Compound  Case  Method  Remark  Result
CO on GaN(0001) covered by F at three-quarters of a monolayer, counted per top Ga atom  molecular adsorption, coverage 0.95 nm⁻²  r2SCAN+rVV10  the slab has an unscreened polarization field  deformation energy of the surface 0.31 eV; deformation energy of the adsorbate 0.01 eV; interaction energy of the deformed adsorbate and surface -1.31 eV; nonlocal dispersion term of the adsorption energy -0.14 eV; zero-point energy change on adsorption 0.07 eV; highest harmonic wavenumber of the adsorbate 2288 cm-1
Q³ α-cristobalite SiO2(101) surface (4.9 SiOH nm⁻²)  band of the Si-O stretch of OH bonded to Si (mixed with the motion of the slab's own bonds; the higher in wavenumber of 2 such; 2 modes per cell) at the reacting site after the step O-Hf(C5H5)(OH)2* + H2O → O-Hf(OH)3* + CpH (earlier: HfCp(NMe2)3 binds at O-H and loses NMe2 as HNMe2, then H2O replaces the grafted group's NMe2 with OH, releasing HNMe2 (twice)), 1.6 nm² per periodic cell  DFT (PBEsol)  the product may have lower forms  mean length of the stretching bonds 1.627 Å